Computed values

Ru(PhEt)(chd) adsorbed on Ru(10-15) precovered with 5.9 CO per nm², 1.69 nm² cell, PhEt: ethylbenzene, chd: 1,3-cyclohexadiene | r2SCAN+rVV10//rev-vdW-DF2 (remark: the same calculation in rev-vdW-DF2 missed its lab check on clean surfaces; a bond is so stretched that an adsorbate may be little more than its pieces; an adsorbate's ring lies on the surface, and has nearly left its metal; an adsorbed state may be short-lived) | change in adsorption energy relative to the clean surface (positive = weaker binding): 0.77 eV
CH₃CHOH/Rh(111) (methylcyclopentadienyl precoverage 1.9 nm⁻²), periodic surface cell of 1.57 square nanometres | RPBE//rev-vdW-DF2 (remark: the same calculation in rev-vdW-DF2 missed its lab check on clean surfaces; the clean surface's cell may differ in width) | change in adsorption energy relative to the clean surface (positive = weaker binding): 0.29 eV